According to optB88-vdW, a Sn atom occupying an Ir lattice site in L10 VIr (substitution level 1/16) (remark: doubtful: it includes the strain energy of another functional's geometry) has a substitution energy of 0.99 eV. At the DFT-PBEsol level, a Cu atom occupying a Mn lattice site in MnAu₄Al₂ (I4/mmm, No. 139) (substitution level 1/4) shows a substitution energy of -0.06 eV. According to DFT-r2SCAN, Zr substituting for Sc in Sc2Pt5Ge (Pbam) (1 in 8) has a substitution energy of 0.77 eV. At the PET-OMAD-S (machine-learned potential) level, I substituting for Te in Pd2BiTe3 (P-3m1) (1 in 18) shows a substitution energy of 0.12 eV. According to DFT-PBEsol, a Zn atom occupying a Cd lattice site in Ra₂CdBi₂ (C2/c, No. 15) (substitution level 1/6) has a substitution energy of 0.12 eV. At the mBEEF level, a K atom occupying a Rb lattice site in CsRbBr₂F₂ (I4mm, No. 107) (substitution level 1/5) (remark: doubtful: it includes the strain energy of another functional's geometry) shows a substitution energy of 0.07 eV. According to DFT-HSE06, an I atom occupying a S lattice site in Hg₂STe (I4̄2d, No. 122) (substitution level 1/8) (remark: doubtful: the k-mesh, or the interpolation on it, may be too coarse) has a substitution energy of 0.19 eV. According to DFT-PBEsol, a Ga atom occupying a Ge lattice site in TiIrGe (P6̄m2, No. 187) (substitution level 1/12) has a substitution energy of 0.10 eV.